First-principles data

With DFT-r2SCAN, we obtain for Zn5In4N6 (#166) a density of 6.05 g/cm³, a decomposition energy (negative if stable) of 43 meV atom⁻¹ and an E_coh of 3.07 eV per atom.